DFT results

crystal  system  method  result
a 3-atom Sn cluster on Rh(111)  lowest heaped or upright form  GGA-PBEsol  shortest Sn-Sn distance within the cluster 2.84 Å; shortest distance to a surface Rh atom 2.60 Å; net Bader charge on the cluster 0.94 e; net Hirshfeld spin moment on the cluster 0.0 μB; adhesion energy against the free cluster frozen in this shape (positive if bound) 6.94 eV
supported Sn_5 cluster on bare TiC(100)  lowest-energy flat-lying configuration  r2SCAN+rVV10  shortest Sn-Sn distance within the cluster 2.97 Å; shortest distance to a surface C atom 2.22 Å; net Bader charge on the cluster 1.04 e; net Hirshfeld spin moment on the cluster 0.0 μB; adhesion energy against the free cluster frozen in this shape (positive if bound) 10.07 eV